At the DFT (r2SCAN) level, the (1 0 1) facet of AgCuGa4 [P4/mmm] (thickness t = 6.8 Å) (remark: doubtful: the cells may differ in a second way, such as a distortion that only some of them made, so their differences needn't come from the stated change) shows a work function φ of 4.32 eV. According to TASK, the (101) surface of Ti2IrGe2 [P4/mnc] (9.6 Å film) has a N(E) within ~0.2 eV of EF of 0.525 states/eV per atom. According to hybrid DFT (HSE06), Ga6N3PAs2 [P31m] (remark: doubtful: it includes the strain energy of another functional's geometry) has an enthalpy of formation of -0.17 eV atom⁻¹. According to DFT-PBEsol, the (10-11) facet of La4InGa2 [R-3m] (thickness t = 4.5 Å) has a work function φ of 2.47 eV. According to DFT (LDA), the (10-10) facet of Y3NiCu2Al3 [P-62m] (thickness t = 12.0 Å) has a N(E) within ~0.2 eV of EF of 0.875 states/eV per atom. At the hybrid DFT (HSE06) level, a neutral Vac_O center (site 2 of 8) in Mg2Cd3Zn3O8 [Pm] (32-atom supercell) shows a calculated width of the largest electronic gap close to EF of 1.266 eV and a calculated HOMO-LUMO gap of 1.266 eV. According to hybrid DFT (HSE06), a Ti_Zr center (next to 6 Al, 7 Au and 1 Ni) in Zr2NiAu3Al2 [P3m1] (25% Ti doping) has a N(E) within ~0.4 eV of EF of 0.369 states/eV per atom. According to rVV10, WMoSe2Te2 [Cm] has a calculated E_gap of 0.73 eV. At the hybrid DFT (HSE06) level, the (1 1 0) facet of Zr5FeZn4 [P4/mmm] (thickness t = 9.2 Å) shows a work function φ of 3.99 eV. According to DFT (r2SCAN), the (11-20) facet of IrCo4Ni2 [R3m] (thickness t = 5.1 Å) has a calculated E_gap of 0.00 eV. At the SevenNet-0 (machine-learned potential) level, the (1 0 0) facet of V5Si [Cmmm] (thickness t = 6.1 Å) shows an E_surf of 2.57 J m-2. According to DFT-PBEsol, Sc2SSe2 [Immm] has a Hill-averaged shear modulus GH of 36.27 GPa, an E_Hill of 89.07 GPa and a polycrystalline Poisson's ratio ν (Hill average) of 0.228. At the AM05 level, the (1 0 0) facet of MgVGe [P4/nmm] (thickness t = 3.8 Å) shows a N(E) within ~0.2 eV of EF of 1.133 states/eV per atom. According to hybrid DFT (HSE06), a Hf_Nb center in CrTi2NbN4 [P2/m] (1 out of 4) (remark: doubtful: it includes the strain energy of another functional's geometry) has a substitutional energy of -1.83 eV. According to PBEsol+DMFT, a Ge_Co center in Co2B [I4/mcm] (1 out of 16) has a largest persistent d-electron local moment in the paramagnet of 0.476 μ_B and a largest instantaneous d-electron local moment of 1.499 μ_B. At the DFT-PBEsol level, Ag3AuSn4Sb4 [P-43m] shows a ρ of 8.052 g cm⁻³, an average nearest-neighbor distance of 2.903 Å, a unit cell dimension a of 6.737 Å, a mean nearest-neighbour (NN) distance of silver for a coordination number of 8 of 2.924 Å and a mean nearest-neighbour (NN) distance of gold for a coordination number of 8 of 2.897 Å. According to AM05, a Lu_Sc center in wolframite-type ScTaO4 (1 out of 4) (remark: doubtful: it includes the strain energy of another functional's geometry) has a substitutional energy of -0.05 eV. At the DFT (r2SCAN) level, a Sn_Tl center in TlPO4 [Cmcm] (1 out of 6) shows a unit cell dimension a of 5.424 Å, a b of 8.145 Å, a lattice parameter c of 7.130 Å, an average distance from the dopant site to its 6 nearest neighbors of 2.074 Å and a per-atom volume change ΔV/V0 of 0.017 %. According to DFT (LDA), the (0 1 0) facet of Sc6Se5S [C2/m] (thickness t = 11.4 Å) (remark: doubtful: it includes the strain energy of another functional's geometry) has an E_surf of 1.01 J m-2. At the hybrid DFT (HSE06) level, a Cr_Nb center in NbAu2 [P6/mmm] (1 out of 9) (remark: doubtful) shows a substitutional energy of 0.74 eV. At the DFT (r2SCAN) level, a neutral In vacancy (next to 6 As) in In3As2Sb [P-3m1] (24-atom cell, from the pure elements) (remark: doubtful: it includes the strain energy of another functional's geometry) shows a defect formation enthalpy ΔHf of 1.64 eV. According to HSE12, YSc2Zn [P4/mmm] has a N(E) within ~0.4 eV of EF of 0.709 states/eV per atom. According to vdW-DF2, Ni substituting for Sn in A15 Nb3Sn [Pm-3n] (1 in 8) has a substitutional energy of 0.26 eV. According to DFT-PBEsol, the (1 0 0) facet of Be2Zn3SSe4 [I-4m2] (thickness t = 5.7 Å) has a calculated Eg (direct) of 2.145 eV. At the DFT (r2SCAN) level, CsRb3Ni2Bi4 [Amm2] shows a mixing enthalpy with respect to Cmcm Cs2NiBi2 and Cmcm Rb2NiBi2 of -4.990 meV per atom. At the r2SCAN+rVV10 level, the (101) surface of Rb2PdBr4Cl2 [I4/mmm] (17.6 Å film) shows an electron affinity χ of 5.63 eV. According to hybrid DFT (HSE06), a Fe_Mo center (site 2 of 2) in ZrWMo2S8 [P3m1] (1 out of 8) has a N(E) within ~0.4 eV of EF of 0.141 states/eV per atom, an electron spin polarization in an energy window around EF of 38.68 %, a M_tot per cell of 2.08 μ_B and a maximum spin magnetic moment on a single atom of 3.276 μ_B. Measurements on GeO2 (rutile, P42/mnm) find a band gap of 4.68 eV. According to HSE12, α-cristobalite GeO2 [P41212] has a calculated width of the largest electronic gap close to EF of 5.973 eV and a calculated HOMO-LUMO gap of 5.973 eV. According to r2SCAN+D3(BJ), a neutral S_i center in In2Ga2SSe3 [P3m1] (48-atom supercell) has a maximum host-atom displacement Δr_max of 1.156 Å. According to DFT (LDA), the (1 1 0) facet of In2SnSe [I-42d] (thickness t = 4.5 Å) (remark: doubtful: it includes the strain energy of another functional's geometry) has an E_surf of 0.39 J m-2. According to hybrid DFT (HSE06), a neutral O vacancy (3-fold site) in NaBiZr2O6 [C2/m] (30-atom cell) has an average outward relaxation of the first-neighbor shell around the defect of 0.395 Å and a maximum host-atom displacement Δr_max of 1.089 Å. According to MS-PBEl, the (100) surface of CaAg2SiSe4 [I222] (10.6 Å film) (remark: doubtful: it includes the strain energy of another functional's geometry) has an E_surf of 0.15 J m-2.